Calculated properties

When the (110) surface of KZn(HPO4)(H2PO4)·H2O (space group P-1) (ending in H (out of HO) over H (out of HO), O (out of HO), K, O (out of HO) and H2PO, from the bulk band edges) is calculated with HSE, the EA is 0.2 eV.
We ran DD-RSH-CAM on interstitial Sn in In4Sn3O12 (space group P1) (remark: further charges may be stable) and found that its (4+/3+) CTL above the VBM is 3.62 eV, its (4+/3+) CTL below the CBM is 0.14 eV, its (3+/2+) CTL above the VBM is 3.68 eV, its (3+/2+) CTL below the CBM is 0.08 eV, its (2+/+) CTL above the VBM is 3.72 eV and its (2+/+) CTL below the CBM is 0.04 eV.
When neutral V_Ir in thiospinel CuIr2S4 (space group #227) (Ir-rich) is calculated with r²SCAN, the unrelaxed defect formation energy is 3.29 eV and the net magnetic moment change Δμ is 0.0 μB.
We ran r²SCAN on the double perovskite Sr2ScSbO6 (010) surface (space group #14) (outermost layer 2 O, subsurface Sr2ScSbO2, from the bulk band edges) and found that its EA is 2.3 eV.
We ran r2SCAN+rVV10 with HSE06 band edges on S_Se in triclinic InSe3 (space group #1) (site 1a at 0.56 0.9 0.86, in the growth that favours it most) (remark: further charges may be stable) and found that its ΔHf (EF = E_VBM + Eg/2) is 0.13 eV.
We ran HSE on O_N in tetragonal Ba2ZnN2 (space group #139) (remark: further charges may be stable) and found that its (+/0) CTL above the VBM is 1.26 eV and its (+/0) CTL below the CBM is 0.01 eV.
We ran DD-RSH-CAM on Na_i in orthorhombic NaBaP3O9 (space group #19) (remark: further charges may be stable) and found that its (+/0) CTL above the VBM is 8.46 eV and its (+/0) CTL below the CBM is 1.97 eV.
We ran r2SCAN with HSE06 band edges on Ni_Ga in orthorhombic Ga2AlN3 (space group #44) (in the growth that favours it most) and found that its E_f(q = +3, EF = E_VBM) is 2.88 eV, its E_f(q = +2, EF = E_VBM) is 2.63 eV, its E_f(q = +1, EF = E_VBM) is 2.69 eV, its E_f(q = 0, EF = E_VBM) is 3.26 eV, its E_f(q = -1, EF = E_VBM) is 5.57 eV and its E_f(q = -2, EF = E_VBM) is 9.80 eV.
When tetragonal Ba2Sc2Si2O (space group #139) is calculated with r2SCAN+rVV10, the theoretical bandgap in the monolayer limit is 0.05 eV and the theoretical smallest direct gap of the isolated layer is 0.08 eV.
Experiment gives Ta (Im-3m) a mean surface energy of 2.5 J/m² (solid at melting point). We ran r²SCAN on the β-Ta (001) surface (space group #136) (outermost layer 11 Ta, subsurface 4 Ta and, on the other side, outermost layer 4 Ta, subsurface 11 Ta) and found that its mean specific surface energy is 2.91 J m⁻² and its directionally averaged mean tensile surface stress f is 3.1 N/m.
When B on Ga's site in RuGa2 (space group Fddd) (in the growth that favours it most) is calculated with r2SCAN with HSE06 band edges, the E_f(q = 0, EF = E_VBM) is 1.57 eV.
We ran r2SCAN with HSE06 band edges on V_As in tetragonal MgGeAs2 (space group #122) and found that its N_unpaired (q = +1) is 0.00, its N_unpaired (q = 0) is 1 and its N_unpaired (q = -1) is 0.00.
Experiment gives Pb3(PO4)2 (C2/c) a formation enthalpy of -620.3 kcal/mol (single crystal, 298 K). Experiment gives Pb3(PO4)2 (low-temperature monoclinic, C2/c) a density of 7.38 g/cm³ (single crystal, directly measured density). We ran r2SCAN+rVV10 on β-Pb3(PO4)2 (space group R-3m) and found that its energy above the hull (EAH) is 5 meV per atom, its cohesion energy is 5.12 eV per atom, its crystallographic density Dx is 7.78 g cm⁻³ and its formation energy per atom including spin-orbit coupling is -2.021 eV per atom.
When the orthorhombic Li2Sm2Ge3 (100) surface (space group #63) (outermost layer Li2Sm2Ge3, subsurface Li2Sm2Ge3) is calculated with r²SCAN, the surface energy is 1.3 J m⁻².
When the hexagonal Ba3FeN3 (10-11) surface (space group #176) (outermost layer Ba, subsurface Ba and N, from the bulk band edges) is calculated with HSE, the EA is 1.6 eV.
We ran r2SCAN+rVV10 with HSE06 band edges on S_Ge in orthorhombic GeS2 (site 16b at 0.12 0.11 0.27, in the growth that favours it most) (remark: further charges may be stable) and found that its E_f(q = +2, EF = E_VBM) is -0.39 eV, its E_f(q = +1, EF = E_VBM) is 0.91 eV, its E_f(q = 0, EF = E_VBM) is 2.14 eV, its E_f(q = -1, EF = E_VBM) is 4.34 eV and its E_f(q = -2, EF = E_VBM) is 6.82 eV.